Computed values

Task: estimate the optB88-vdW//rev-vdW-DF2 result for the reaction CHCCHCHCCH* + O* → CHCCHCHCC* + OH* on Mo(111) (remark: the same calculation in rev-vdW-DF2 missed its lab check).
Answer: E_a relative to separately adsorbed reactants 1.30 eV

Task: estimate the RPBE//rev-vdW-DF2 result for the step from cyclo[C(CHC)CH(O)CCHCHCH]* and O* (initial state) to cyclo[C(CHC)CCHCHCCH(O)]* and OH* (final state) on the Ru(10-15) facet.
Answer: E_a relative to separately adsorbed reactants 1.80 eV